When Ga3 S2 Se1 [P-1, triclinic] is calculated with PET-OMat-S+D3(BJ) (machine-learned potential), the shear modulus (Hill average) is 21.29 GPa, the Young's modulus (Hill average) is 52.67 GPa, the highest zone-centre vibration of the computed cell is 340.8 cm⁻¹, the energy of mixing from GaS and GaSe in the R-3m structure is 3.061 meV/atom and the Poisson's ratio (Hill average) is 0.237.